Sr3Y(BO3)3 (space group R-3) by r2SCAN => rms atomic displacement of strontium per Cartesian direction at 298 K 0.093 Å, rms atomic displacement of yttrium per Cartesian direction at 298 K 0.075 Å, rms atomic displacement of boron per Cartesian direction at 298 K 0.083 Å, rms atomic displacement of oxygen per Cartesian direction at 298 K 0.107 Å
Cu2GeS2Se (space group Imm2) by r2SCAN => rms atomic displacement of copper per Cartesian direction at 298 K 0.124 Å, rms atomic displacement of germanium per Cartesian direction at 298 K 0.089 Å, rms atomic displacement of selenium per Cartesian direction at 298 K 0.091 Å, rms atomic displacement of sulfur per Cartesian direction at 298 K 0.094 Å